DFT results

Si5C3 (space group R3m, rhombohedral) (ε_[0001] = +1%, uniaxial) was studied in non-SCC DFTB (tight binding) (remark: doubtful: it relaxed to a cell whose proportions differ from the given one's by over 8%), where its lowest q = 0 optical phonon frequency ν_opt (minus sign if imaginary) equals 121.3 cm-1.